Simulation summary

When trigonal Ba1 O8 Se2 Sr1 (space group P-3m1) is calculated with HSE06, the m_e* is 0.50 m0.
In the lab, unstrained InGaZnO4 (amorphous) shows an electron mass of 0.34 m_e. We ran r²SCAN+D4 on InGaZnO4 (space group R3m) (-1.5% biaxial strain in the (11-20) plane) and found that its m_e* is 0.23 m0.
We ran PBEsol+D3(BJ) on rhombohedral Ag6 P1 Sb1 Te6 (space group R3m) and found that its m_e* is 0.47 m0.
We ran mTASK on orthorhombic At1 I3 Si1 (space group Pmn21) (2 GPa) (remark: doubtful) and found that its m_e* is 0.85 m0.
We ran WC on Pb4SnSe2Te3 (space group Imm2) and found that its m_e* is 0.12 m0.
When Ga7P4As3 (space group R3m) is calculated with vdW-DF-C09, the m_e* is 0.07 m0.
We ran MS2 on HfSnO4 (space group P-4m2) (at 6 GPa) and found that its m_e* is 0.30 m0.
We ran SOGGA on rhombohedral Cd1 S6 Zn5 (space group R3) (uniaxially strained by +4.5% along [11-20], zero transverse strain) and found that its m_e* is 0.15 m0.
We ran r²SCAN+D3(BJ) on orthorhombic Ag1 H1 S1 (space group Aem2) and found that its m_e* is 0.48 m0.
We ran PBEsol on triclinic Ge1 O6 Si1 Sn1 (space group P1) and found that its m_e* is 0.46 m0.
When hexagonal Ba3 P1 Sb2 (space group P-62m) is calculated with TM, the m_e* is 0.17 m0.
We ran SOGGA11 on triclinic Cl6 O1 S1 Ti1 (space group P-1) (remark: doubtful) and found that its m_e* is 3.52 m0.
Experimentally, CuGaS2 (I-42d) has an electron mass of 0.13 m_e (phase-shift-difference). When chalcopyrite CuGaS2 (space group I-42d) is calculated with TASK, the m_e* is 0.24 m0.
When C6H6Se4 (space group P21) (at 2 GPa) is calculated with rVV10, the m_e* is 1.82 m0.
When BaP2O4H4 (space group Ccce) (-0.5% uniaxial strain along [001]) is calculated with r²SCAN+D4, the m_e* is 0.72 m0.
When triclinic C16H16N2Te4 (space group P-1) is calculated with rVV10 (remark: doubtful: the gap is so narrow that the bands may be inverted), the m_e* is 0.79 m0.